First-principles data

With r2SCAN, we obtain for RbClF6 (#166) (constrained to the RbBrF6 lattice) a mean distance to the nearest neighbour of 1.951 Å and a mean distance from the Cl site to its 6 nearest neighbours of 1.797 Å. Calculations on trimanganese silicide (#225) ([001] axis strained by -3.6%, remaining dimensions unchanged) with PBEsol yield a mean distance to the nearest neighbour of 2.381 Å, a shortest distance from Si to its first shell of neighbours of 2.381 Å and a longest distance from Si to its first shell of neighbours of 2.381 Å. With r2SCAN, we obtain for GeSi2 (P-3m1) (+1% biaxial strain in the (0001) plane, other dimensions held) a mean distance to the nearest neighbour of 2.384 Å, a shortest distance from Si to its first shell of neighbours of 2.350 Å and a longest distance from Si to its first shell of neighbours of 2.414 Å. Calculations on lithium hexafluorogermanate (#162) (constrained to the Li2SnF6 lattice) with r2SCAN yield a mean distance to the nearest neighbour of 1.886 Å and a mean distance from the Ge site to its 6 nearest neighbours of 1.821 Å. Calculations on SiGe (P-6m2) (+1.2% shear strain between [0001] and [11-20]) with HSE06 yield a mean distance to the nearest neighbour of 2.389 Å, a shortest distance from Ge to its first shell of neighbours of 2.395 Å and a longest distance from Ge to its first shell of neighbours of 2.476 Å. Calculations on MgCu4Sn (#216) (biaxially strained by +2% in the (001) plane, cell otherwise fixed) with r2SCAN yield a mean distance to the nearest neighbour of 2.628 Å, a shortest distance from Mg to its first shell of neighbours of 2.911 Å and a longest distance from Mg to its first shell of neighbours of 3.067 Å. With r2SCAN, we obtain for Fe2C (I4/mcm) (on the lattice of Fe2B) a mean distance to the nearest neighbour of 2.149 Å and a mean distance from the C site to its 10 nearest neighbours of 2.155 Å. With HSE06, we obtain for CdZrSeO6 (P312) (on the lattice of CdTiSeO6) a mean distance to the nearest neighbour of 1.855 Å and a mean distance from the Zr site to its 6 nearest neighbours of 2.039 Å. Calculations on Hf2MoSiC4 (#156) ([1-100] axis strained by +2.25%, remaining dimensions unchanged) with r2SCAN yield a mean distance to the nearest neighbour of 2.012 Å, a shortest distance from C to its first shell of neighbours of 1.898 Å and a longest distance from C to its first shell of neighbours of 2.220 Å. Calculations on KLuO2 (#194) (under +6.75% shear between [1-100] and [11-20]) with HSE06 yield a mean distance to the nearest neighbour of 2.353 Å, a shortest distance from Lu to its first shell of neighbours of 2.226 Å and a longest distance from Lu to its first shell of neighbours of 2.301 Å. With r2SCAN, we obtain for Ti2Si (Immm) (on the lattice of Ti2Ga) a mean distance to the nearest neighbour of 2.749 Å and a mean distance from the Si site to its 12 nearest neighbours of 2.837 Å. With r2SCAN, we obtain for La3AlO (Pm-3m) (+3.38% shear strain between [110] and [001]) a mean distance to the nearest neighbour of 2.720 Å, a shortest distance from O to its first shell of neighbours of 2.520 Å and a longest distance from O to its first shell of neighbours of 2.520 Å.